{"formula": "Tl2Cu2GeS4", "sg": "Ccce", "case": "(100) surface", "xc": "DD-RSH-CAM, with the vacuum from r2SCAN+rVV10", "ionisation energy by DD-RSH-CAM [eV]": 4.43, "electron affinity by DD-RSH-CAM [eV]": 2.61}
{"formula": "tetragonal AgAl2CuTe4", "sg": "P-4m2, #115", "case": "(001)-oriented surface", "xc": "DD-RSH-CAM, with the vacuum from r2SCAN+rVV10", "ionisation energy by DD-RSH-CAM [eV]": 4.95, "electron affinity by DD-RSH-CAM [eV]": 2.94}
{"formula": "monoclinic P2PbS6Sn", "sg": "P21, #4", "case": "(10-1)-oriented surface", "xc": "DD-RSH-CAM, with the vacuum from r2SCAN+rVV10", "ionisation energy by DD-RSH-CAM [eV]": 5.94, "electron affinity by DD-RSH-CAM [eV]": 3.41}
{"formula": "orthorhombic F2TeTh", "sg": "Pmmn, #59", "case": "(011)-oriented surface", "xc": "DD-RSH-CAM, with the vacuum from r2SCAN+rVV10", "ionisation energy by DD-RSH-CAM [eV]": 5.32, "electron affinity by DD-RSH-CAM [eV]": 2.98}